Simulation summary

Q: What does RPBE//r2SCAN+rVV10 give for the reaction O-H* + O-Si(SiCl3)Cl2* → (O)2Si(SiCl3)Cl* + HCl (later ligand exchange; following O-H* + Si2Cl6 → O-Si(SiCl3)Cl2* + HCl; the grafted Si is bonded to one O of the surface; SiCl3 = trichlorosilyl) on amorphous SiO2 with 4.1 OH per nm² (1.45 nm² cell) (remark: not checked against measurements; may be largely strain; one patch of a glass that a learned potential made)?
A: The ΔE_rxn (separated products) is 0.34 eV, the ΔE(ads. products), pre-desorption reaction energy is 0.32 eV and the energy required to desorb the gaseous product is 0.03 eV.

Q: What does rev-vdW-DF2//r2SCAN+rVV10 give for the reaction O-H* + HfCp(OMe)3 → O-Hf(OMe)3* + CpH (HfCp(OMe)3 = (cyclopentadienyl)trimethoxohafnium) at a full inhibitor layer of bis(dimethylamino)dimethylsilane (bound by SiMe2(NMe2)2 + H* → SiC4H12N* + C2H7N; 1.7 per nm²), less one molecule per cell, on amorphous HfO2 with 6.7 OH/nm² (1.19 nm² cell) (remark: not checked against measurements; one patch of a glass that a learned potential made)?
A: The reaction energy from the separated reactants to the adsorbed products is -1.03 eV and the reaction energy to the fully separated products, referenced to the separated reactants is -0.49 eV.

Q: What does optB88-vdW//rev-vdW-DF2 give for the reaction NH3* → NH2* + H* on Al-terminated Al3Ta(110) (remark: not checked against measurements)?
A: The energy of reaction with all species adsorbed separately is -0.35 eV.

Q: What does RPBE//rev-vdW-DF2 give for MoOI4* → MoOI3* + I* on Mo(321) (remark: this method puts whole depositions too far uphill; a pose with a barely broken bond is lower)?
A: The energy of reaction with all species adsorbed separately is -1.65 eV.

Task: estimate the rev-vdW-DF2 result for the reaction Ru(CH2CHCHCH2)(PhEt)* → Ru(CH2CHCHCH)(PhEt)* + H* on Ru(10-15) (PhEt: ethylbenzene) (remark: this method puts whole depositions too far uphill).
Answer: energy of reaction with all species adsorbed separately -1.65 eV

Q: What does optB88-vdW//rev-vdW-DF2 give for the reaction Mo((CH3)3CN)(N(CH3)2)2* → Mo((CH3)3CN)(N(CH3)2)* + N(CH3)2* on Si-terminated Mo3Si(110) (remark: this method puts whole depositions too far uphill)?
A: The energy of reaction with all species adsorbed separately is -0.58 eV.

Task: estimate the optB88-vdW//r2SCAN+rVV10 result for the reaction Ru(PhEt)(Et-chd) → Ru(PhEt)* + Et-chd (Ru(PhEt)(Et-chd) = (1-ethyl-1,4-cyclohexadiene)(ethylbenzene)ruthenium) on AlN(0001) with 3/4 ML NH2 and 1/4 ML NH3 on the top-layer Al atoms (1.00 nm² cell) (remark: not checked against measurements; the polar slab has an unscreened field; the product isn't quite the equation's).
Answer: reaction energy to the fully separated products, referenced to the separated reactants 1.52 eV

Task: estimate the optB88-vdW//rev-vdW-DF2 result for the elementary step AlI3* → AlI2* + I* at the Al/Rh-terminated (110) surface of RhAl (remark: this method puts whole depositions too far uphill; a pose with a barely broken bond is lower).
Answer: energy of reaction with all species adsorbed separately -0.25 eV

Task: estimate the rev-vdW-DF2 result for the reaction SiClF2* → SiClF* + F* on Si-terminated C49-TiSi2(021) (axes a < c < b) (remark: not checked against measurements).
Answer: energy of reaction with all species adsorbed separately 0.01 eV

Q: What does optB88-vdW//rev-vdW-DF2 give for SiH4* → SiH3* + H* on Rh(111) already carrying 9.9 × 10¹⁴ Si adatoms/cm² (1.01 nm² cell) (remark: not checked against measurements)?
A: The energy of reaction with all species adsorbed separately is -0.96 eV.

Q: What does rev-vdW-DF2 give for the conversion of adsorbed CH3NC(CH3)NCH2 and adsorbed oxygen into adsorbed CH3NC(CH3)NCH and adsorbed OH on Ir(111) (remark: not checked against measurements)?
A: The energy of reaction with all species adsorbed separately is 0.38 eV.

Task: estimate the r2SCAN+rVV10//rev-vdW-DF2 result for the reaction Al(CH3CH(CH2)CH3)3I* → Al(CH3CH(CH2)CH3)2I* + CH3CH(CH2)CH3* on Al-terminated γ-TiAl(110) (remark: this method puts whole depositions too far uphill; the slab's lower magnetic state isn't used).
Answer: energy of reaction with all species adsorbed separately -0.34 eV

Task: estimate the r2SCAN+rVV10//rev-vdW-DF2 result for the reaction Pt(CH3)2(cod)* → Pt(CH3)2* + cod* on Si-terminated PtSi(011) (axes b < a < c) (cod: 1,5-cyclooctadiene) (remark: this method puts whole depositions too far uphill; a pose with a barely broken bond is lower).
Answer: energy of reaction with all species adsorbed separately -1.00 eV

Q: What does optB88-vdW//rev-vdW-DF2 give for the reaction CH2NH* → CH2* + NH* on Al-terminated Al3Ti(110) (remark: not checked against measurements)?
A: The energy of reaction with all species adsorbed separately is -1.14 eV.

Q: What does r2SCAN+rVV10//rev-vdW-DF2 give for the reaction AlBrCl* → AlCl* + Br* on Al/Sc-terminated Al3Sc(111) (remark: this method puts whole depositions too far uphill)?
A: The energy of reaction with all species adsorbed separately is -0.22 eV.

Task: estimate the rev-vdW-DF2 result for the reaction of adsorbed Si2H6 with adsorbed F to form adsorbed SiH3SiH2 and adsorbed HF on the Si-terminated (112) surface of WSi2 in the tetragonal structure (remark: not checked against measurements).
Answer: energy of reaction with all species adsorbed separately 0.83 eV

Task: estimate the rev-vdW-DF2 result for the N(CH3)2* + NH3* → HN(CH3)2* + NH2* step on the (100) surface of HfN with mixed Hf/N termination (remark: not checked against measurements; the program warned about an electronic state).
Answer: energy of reaction with all species adsorbed separately 0.01 eV

Q: What does ωB97M-V//r2SCAN+rVV10 give for the reaction F* + BuSH → SBu* + HF (BuSH = butanethiol) on amorphous Si3N4 with 4.3 F and 4.3 NH per nm² (1.16 nm² cell) (remark: not checked against measurements; its edge-sharing tetrahedra may be unusually reactive; one patch of a glass that a learned potential made; the slab has a lower form)?
A: The reaction energy from the separated reactants to the adsorbed products is 0.34 eV, the reaction energy to the fully separated products, referenced to the separated reactants is 0.73 eV and the energy of desorption of the volatile product is 0.38 eV.

Q: What does rev-vdW-DF2//r2SCAN+rVV10 give for the reaction O-H* + Hf(OiPr)4 → O-Hf(OiPr)3* + iPrOH (Hf(OiPr)4 = tetraisopropoxohafnium) on amorphous Ta2O5 with 4.7 OH per nm² (1.27 nm² cell) (remark: not checked against measurements; one patch of a glass that a learned potential made; the path is probably at a poor site; the slab has a lower form)?
A: The reaction energy from the separated reactants to the adsorbed products is -1.87 eV, the reaction energy to the fully separated products, referenced to the separated reactants is -1.32 eV, the reaction energy from the separated reactants to the separated products, with the surface annealed is -1.96 eV and the energy of desorption of the volatile product is 0.54 eV.

Task: estimate the optB88-vdW//rev-vdW-DF2 result for SiI2N(C(CH3)(NCH3))(CH3)* → SiIN(C(CH3)(NCH3))(CH3)* + I* on the Ni-terminated δ-Ni2Si(100) surface (b < a < c) (remark: not checked against measurements; an adsorbate has partly split).
Answer: energy of reaction with all species adsorbed separately -0.97 eV

Task: estimate the RPBE//r2SCAN+rVV10 result for the etch step *TiCl + HCl(g) → *TiCl-Cl + H (on 1 O) (HCl splitting its H-Cl bond; once the site has reacted with 1 HCl) on bare anatase TiO2(101) (1.16 nm² cell) (remark: not checked against measurements; other bonds change too; the product isn't quite the equation's).
Answer: E(product) − E(separated reactants) -0.42 eV

Task: estimate the optB88-vdW//rev-vdW-DF2 result for *CHNH2 → *NH2 + *CH on the Si-terminated (10-12) facet of TaSi2 (remark: not checked against measurements; the surface itself rearranges).
Answer: energy of reaction with all species adsorbed separately -1.30 eV

Q: What does rev-vdW-DF2//r2SCAN+rVV10 give for the reaction [C5HF6O2]* + MoO2Cl2 → Cl* + [C5HF6O2]MoO2Cl* at a full inhibitor layer of hexafluoroacetylacetone (enol) (bound by Hhfac → C5HO2F6* + ½ H2; 2.8 per nm²) on bare TiN(100) surface (1.78 nm² cell) (remark: not checked against measurements; its electronic state is in doubt; other bonds change too)?
A: The reaction energy from the separated reactants to the adsorbed products is 0.64 eV.

Q: What does RPBE//r2SCAN+rVV10 give for the reaction H* + H* → H2(g) (recombinative desorption) at neighbouring atoms of two dimers in one row (Si-H and C-H) on hydrogen-terminated Si(001)-2×1 surface (2.36 nm² cell) (remark: not checked against measurements)?
A: The ΔE_rxn (separated products) is 2.49 eV, the ΔE(ads. products), pre-desorption reaction energy is 2.50 eV and the energy required to desorb the gaseous product is -0.01 eV.